Task: estimate the rev-vdW-DF2 result for SiH(CH$_3$)$_3$* on hfac-precovered Ru(0001) (1.3 hfac/nm²) (1.59 nm² cell, hfac: hexafluoroacetylacetonate) (remark: this method missed its lab check on clean surfaces; an adsorbed state may be short-lived; it may split as it lands).
Answer: surface binding energy of the adsorbate, E$_b$ (negative if bound) -1.27 eV

Task: estimate the r²SCAN+rVV10//rev-vdW-DF2 result for the (CH₃)₂NNH₂ adsorbate on the Ir(111) slab with a pre-existing adlayer of 1.9 Cp rings/nm² (supercell area of 1.61 nm²) (remark: the same calculation in rev-vdW-DF2 missed its lab check on clean surfaces; the layer has a lower arrangement that the search missed).
Answer: surface binding energy of the adsorbate, E$_b$ (negative if bound) -1.60 eV

Q: What does r²SCAN+rVV10 give for HfCp(NMe2)3 adsorbed on bare Mo(110) (coverage 0.89 per nm², intact) (remark: this method missed its lab check; partly dissociated, with a bond stretched by over 18%)?
A: The adsorption energy, negative when adsorption is favourable is -4.03 eV.

Task: estimate the HSE06-D3//r²SCAN+rVV10 result for SiH$_2$I$_2$ adsorbed on α-cristobalite SiO$_2$(101) with 4.9 F per nm² (not dissociated, surface concentration 0.61E14 cm-2) (remark: not checked against measurements).
Answer: adsorption energy, negative when adsorption is favourable -0.60 eV

Q: What does r²SCAN+rVV10//rev-vdW-DF2 give for Al(C$_2$H$_5$)$_3$* on Al/Rh-terminated RhAl(110) precovered with 15.8 Al*/nm² (surface cell area 1.01 nm²) (remark: the same calculation in rev-vdW-DF2 missed its lab check on clean surfaces; the surface itself rearranges)?
A: The surface binding energy of the adsorbate, E$_b$ (negative if bound) is -1.39 eV and the ΔE$_{ads}$ relative to the clean surface (positive = weaker adsorption) is 0.59 eV.

Q: What does RPBE//rev-vdW-DF2 give for HCOOH(ads) on Rh(211) precovered with cyclopentadienyl (Cp) groups at 1.7 per nm² (surface cell area 1.78 nm²) (remark: the same calculation in rev-vdW-DF2 missed its lab check on clean surfaces; the search may have missed a lower arrangement of the layer)?
A: The surface binding energy of the adsorbate, E$_b$ (negative if bound) is -0.17 eV.

Q: What does HSE06-D3//r²SCAN+rVV10 give for adsorbed NO on a hydroxylated monoclinic HfO$_2$($\bar{1}$11) slab with 2.3 terminal OH, 2.3 bridging OH and 2.3 H$_2$O per square nanometre (not dissociated, surface concentration 0.76E14 cm-2) (remark: not checked against measurements)?
A: The adsorption energy, negative when adsorption is favourable is -0.39 eV.

Task: estimate the HSE06-D3//r²SCAN+rVV10 result for Sn(NMe2)4 adsorbed on bare bixbyite Y2O3(111) (not dissociated, surface concentration 0.52E14 cm-2) (remark: not checked against measurements).
Answer: adsorption energy, negative when adsorption is favourable -3.07 eV

Task: estimate the rev-vdW-DF2 result for CO2 adsorbed on Ni-terminated δ-Ni2Si(100) (axes b < a < c) precovered with 5.7 CO per nm² (1.05 nm² cell) (remark: this method missed its lab check on clean surfaces).
Answer: surface binding energy of the adsorbate, E$_b$ (negative if bound) -0.25 eV

Q: What does RPBE//rev-vdW-DF2 give for CH3NHCCH adsorbed on Al/Cu-terminated θ-CuAl2(101) (remark: the same calculation in rev-vdW-DF2 missed its lab check)?
A: The surface binding energy of the adsorbate, E$_b$ (negative if bound) is -1.86 eV and the energy of formation from CH$_4$(g), NH$_3$(g) and H$_2$(g) is 4.42 eV.

Q: What does r²SCAN+rVV10//rev-vdW-DF2 give for Al(C2H5)3 adsorbed on Al-terminated RuAl(100) precovered with 3.1 (Cp) per nm² (1.61 nm² cell) (remark: the same calculation in rev-vdW-DF2 missed its lab check on clean surfaces)?
A: The surface binding energy of the adsorbate, E$_b$ (negative if bound) is -0.96 eV.

Task: estimate the ωB97M-V//r²SCAN+rVV10 result for SiMe3(OMe) adsorbed on Si(111), with one H on each top Si atom (not dissociated, surface concentration 0.87E14 cm-2) (remark: not checked against measurements).
Answer: adsorption energy, negative when adsorption is favourable -0.39 eV

Task: estimate the rev-vdW-DF2 result for Ni(CH$_2$CHCH$_2$)$_2$ on the Al/Ni-terminated (110) surface of NiAl at an initial C$_2$H$_5$ coverage of 5.3 nm⁻² (surface cell area 0.94 nm²) (remark: this method missed its lab check on clean surfaces; the layer has a lower arrangement that the search missed).
Answer: surface binding energy of the adsorbate, E$_b$ (negative if bound) -0.47 eV

Q: What does RPBE-D3//r²SCAN+rVV10 give for TaCl$_5$/H:4H-SiC(0001), with each top-layer Si bonded to a single H (not dissociated, surface concentration 1.02E14 cm-2) (remark: not checked against measurements)?
A: The adsorption energy, negative when adsorption is favourable is -0.39 eV.

Task: estimate the rev-vdW-DF2//r²SCAN+rVV10 result for adsorbed WCl$_5$ on clean GaN(10$\bar{1}$0) (not dissociated, surface concentration 1.01E14 cm-2) (remark: not checked against measurements; at best metastable, as a reacted form is lower in r2SCAN+rVV10).
Answer: adsorption energy, negative when adsorption is favourable -3.89 eV

Task: estimate the r²SCAN+rVV10 result for Zr(NEtMe)4 adsorbed on Ge(100)-(2×1), with one OH and one H on each dimer, and every OH on the same side of the row (coverage 0.39 per nm², intact) (remark: not checked against measurements; at best metastable, as a reacted form is lower in r2SCAN+rVV10).
Answer: adsorption energy, negative when adsorption is favourable -1.31 eV

Task: estimate the RPBE//rev-vdW-DF2 result for Al(C$_2$H$_5$)$_3$* on Al/Co-terminated CoAl(110) precovered with 14.3 Al*/nm² (surface cell area 0.91 nm²) (remark: the same calculation in rev-vdW-DF2 missed its lab check on clean surfaces; an adsorbed state may be short-lived; it may split as it lands).
Answer: surface binding energy of the adsorbate, E$_b$ (negative if bound) -0.56 eV and ΔE$_{ads}$ relative to the clean surface (positive = weaker adsorption) -0.31 eV

Q: What does r²SCAN+rVV10//rev-vdW-DF2 give for Hdmap adsorbed on Al/Cu-terminated η2-CuAl(001) (axes b < c < a) (Hdmap: 1-dimethylamino-2-propanol) (remark: the same calculation in rev-vdW-DF2 missed its lab check)?
A: The surface binding energy of the adsorbate, E$_b$ (negative if bound) is -1.68 eV and the formation energy w.r.t. CH$_4$(g) + H$_2$O(g) + NH$_3$(g) + H$_2$(g) is 3.40 eV.

Task: estimate the r²SCAN+rVV10 result for C2H6 adsorbed on bare rutile SnO2(110) (coverage 0.78 per nm², intact) (remark: depends on the slab's thickness).
Answer: adsorption energy, negative when adsorption is favourable -0.57 eV

Task: estimate the optB88-vdW//rev-vdW-DF2 result for SiH$_3$N(CH$_3$)$_2$* on CsCl-structured RuSi(110), Ru/Si-terminated, precovered with 12.3 O nm⁻² (surface cell area 0.97 nm²) (remark: the same calculation in rev-vdW-DF2 missed its lab check on clean surfaces; the surface itself rearranges; the layer rearranges into a lower form than its reference; an adsorbed state may be short-lived; it may split as it lands; the search may have missed a lower arrangement of the layer; may include a further rebuilding of the surface).
Answer: surface binding energy of the adsorbate, E$_b$ (negative if bound) -0.60 eV

Task: estimate the r²SCAN+rVV10//rev-vdW-DF2 result for NiCl2 adsorbed on Ni/Si-terminated NiSi(111) precovered with 6.9 Cl per nm² (1.16 nm² cell) (remark: the same calculation in rev-vdW-DF2 missed its lab check on clean surfaces; the layer rearranges into a higher form than its reference, and a lower one may exist).
Answer: surface binding energy of the adsorbate, E$_b$ (negative if bound) -2.32 eV